Simulation summary

Task: estimate the DFT (r2SCAN) result for Pt3Co(100) [#139] (3.8 Å thick layer).
Answer: net magnetic moment 0.82 μB/atom

Task: estimate the DFT-PBEsol result for Hg3Ce(0001) [#194] (7.4 Å thick layer).
Answer: net magnetic moment 0.28 μB/atom

Q: What does DFT-PBEsol give for a slab cut parallel to the (10-10) plane of Cr2W (≈8 Å thick, Cr → Fe substitution at the outermost Cr sites)?
A: The net magnetic moment is 0.21 μB/atom.

Q: What does DFT (r2SCAN) give for In2CoSc3(110) [#123] (9.0 Å thick layer)?
A: The net magnetic moment is 0.01 μB/atom.

Task: estimate the DFT-PBEsol result for NiFe8(100) [#139] (8.4 Å thick layer).
Answer: net magnetic moment 2.37 μB/atom

Task: estimate the DFT (LDA) result for Fe7GaAl4 [P-3m1].
Answer: net magnetic moment 1.14 μB/atom

Task: estimate the r2SCAN+rVV10 result for α-TeVO4.
Answer: net magnetic moment 0.17 μB/atom

Q: What does DFT (r2SCAN) give for MnC2O6 [#148]?
A: The net magnetic moment is 0.33 μB/atom.

Task: estimate the DFT-PBEsol result for D03 Fe3Ge(110) (4.0 Å thick layer).
Answer: net magnetic moment 1.72 μB/atom

Task: estimate the HSEsol result for Cu4Ni4Pd(001) [#139] (5.3 Å thick layer).
Answer: net magnetic moment 0.41 μB/atom

Task: estimate the DFT-PBEsol result for Ni3Pd2(10-11) [#166] (4.5 Å thick layer).
Answer: net magnetic moment 0.55 μB/atom

Q: What does DFT (r2SCAN) give for Cu2Ni7 [#162]?
A: The net magnetic moment is 0.52 μB/atom.

Task: estimate the DFT-PBEsol result for a (100) film of RhCo2Pt (about 7 Å thick).
Answer: net magnetic moment 1.21 μB/atom

Task: estimate the hybrid DFT (HSE06) result for NiAgO2(100) [#12] (15.6 Å thick layer).
Answer: net magnetic moment 0.25 μB/atom

Q: What does hybrid DFT (HSE06) give for Ga3Ni2Mn(110) [#123] (3.9 Å thick layer) (remark: doubtful)?
A: The net magnetic moment is 0.64 μB/atom.

Task: estimate the DFT-PBEsol result for Cu5Ni2Co(11-20) [#160] (5.0 Å thick layer).
Answer: net magnetic moment 0.33 μB/atom

Q: What does DFT-PBEsol give for AuCe2P2O(110) [#12] (3.9 Å thick layer)?
A: The net magnetic moment is 0.16 μB/atom.

Task: estimate the DFT-PBEsol result for Au4Pd4Cr(110) [#139] (11.9 Å thick layer) (remark: not the ground state).
Answer: net magnetic moment 0.38 μB/atom

Q: What does MS1 give for VCsS2(100) [#15] (10.2 Å thick layer)?
A: The net magnetic moment is 0.20 μB/atom.

Task: estimate the HSE06+D3(BJ) result for an isolated sheet of FeCa2O3Br [#129] (thickness of 2 layers) (remark: not the ground state).
Answer: net magnetic moment 0.71 μB/atom

Q: What does DFT-PBEsol give for Co8Ir2AlTi [#115]?
A: The net magnetic moment is 1.04 μB/atom.

Task: estimate the SCAN+rVV10 result for VMgN2(11-20) [#166] (4.3 Å thick layer).
Answer: net magnetic moment 0.08 μB/atom

Task: estimate the hybrid DFT (HSE06) result for Co2Fe6N [#139].
Answer: net magnetic moment 2.34 μB/atom

Q: What does DFT (r2SCAN) give for the (101) surface of Co2Pt3Cu [P4/mmm] (10.4 Å film)?
A: The net magnetic moment is 0.86 μB/atom.